Simulation summary

r2SCAN run on Ba2InTaO6 (Fm-3m), (111) surface, ending in half a plane of In over BaO3 finished: occupied surface-state level above the bulk VBM = 0.19 eV, bulk CBM minus lowest unoccupied surface-state energy = 3.25 eV, direction-averaged surface stress (tensile positive) = -1.2 N/m
HSE06 run on barium manganese oxide (BaMn2O3) (Immm), (001) facet, BaO-terminated, with Mn beneath, from the bulk band edges finished: E_vac − E_CBM = 0.2 eV
r2SCAN run on Ruddlesden–Popper Sr4Ru3O10 (Cmce), neutral vacant Ru site, Wyckoff position 8d at (0.14, 0, 0), in the Ru-rich limit finished: E_f (unrelaxed) = 4.64 eV, change in total magnetic moment = 2 Bohr magnetons
r2SCAN run on nickel gold silicide (Ni4Au2Si7) (C2/m), (100) facet, Au-terminated, with Si beneath finished: displacement of surface gold atoms away from the middle of the slab = -0.07 angstrom